Computed values

According to r2SCAN meta-GGA, Be13Tb (Fm-3c) has an electric field gradient (EFG) Vzz at terbium nuclei of 0.00 ×10²¹ V/m². According to r2SCAN+U+rVV10, CrH2P3O10·2H2O (P2/c) has an electric field gradient (EFG) Vzz at chromium nuclei of 0.83 ×10²¹ V/m², a (Vxx − Vyy)/Vzz at the Cr site of 0.93, an absolute value of the nuclear quadrupole coupling constant of chromium of 3.02 MHz and a Cr NQR frequency ν_NQR (highest line) of 1.72 MHz.